Computed values

Crystal & Case & Theory & Remark & net charge on C from ground-state IAO population analysis [e] \\
\hline
N-incorporated SiO2 on the polar surfaces of 4H-SiC & C atom (bonded to 1 H at 1.11 Å and 3 Si at 1.87 to 1.93 Å; bonded to the added H; 0.9 Å into the 4H-SiC from the interface at the Si face (0001) of 4H-SiC) at interstitial H (charge +1; 2.0 Å into the 4H-SiC from the interface at the Si face (0001) of 4H-SiC) in a stack & HSE06 & one small model of the interface & -0.91 \\